First-principles data

Calculations on Pt on Al's site in wurtzite AlN (P63mc) (charge -1, spin 1, about Cs symmetry, nucleus: Al with 4 N at 1.89 to 1.90 Å, 4.95 Å from the atom with the most spin) with HSE06 (remark: the isotropic part lacks core polarization) yield an isotropic ²⁷Al hyperfine coupling a of 8.00 MHz and an axial ²⁷Al hyperfine coupling b (A∥ = a + 2b) of 0.88 MHz.

With DD-PBE0 on HSE06 geometries, we obtain for a Hg substitutional on Al in corundum (aluminum(III) oxide) (charge +1, spin 1, about C3 symmetry, nucleus: Al with 6 O at 1.84 to 1.98 Å, 3.27 Å from the atom with the most spin, mean of 3 alike) (remark: the isotropic part lacks core polarization) an isotropic ²⁷Al hyperfine coupling a of -3.58 MHz and an axial ²⁷Al hyperfine coupling b (A∥ = a + 2b) of 0.34 MHz.